{"compound": "a-InGaZnO4 cooled at a rate of 3 × 10¹² K/s", "system": "Zn atom (with a share of the trapped electrons; neighbours O at 1.98, 2.01 and 2.08 Å; nearest metal Ga at 2.50 Å; 1.42 Å from the defect) at an O vacancy holding one H (charge -1; as H on metal; the missing O was bonded to 2 Ga and 1 Zn; nearest metals Zn at 1.4 Å, Ga at 1.4 Å, Ga at 2.0 Å, Zn at 3.4 Å and Zn at 3.7 Å)", "method": "r2SCAN ΔSCF", "remark": "not checked against measurements; a learned potential made the glass; it may ionize in a larger cell; metals trap two of the electrons, and in HSE06 such forms are almost never as stable as charge +1; without the cell's charged background, about 0.2 eV higher per unit of positive charge", "EB(Zn 2p) − ⟨EB(Zn 2p, defect-free film)⟩ [eV]": -0.35}